First-principles data

W at an interstitial site in cubic GaAs (charge +1, spin 1/2, about C3v symmetry, nucleus: As with 4 Ga at 2.48 to 2.59 Å and 1 W at 2.78 Å, 2.78 Å from the atom with the most spin, mean of 3 alike) was studied in PBEsol on HSE06 geometries, where its CQ(⁷⁵As) equals 29.6 MHz and its Voronoi atomic spin population ρ equals 0.053 electrons.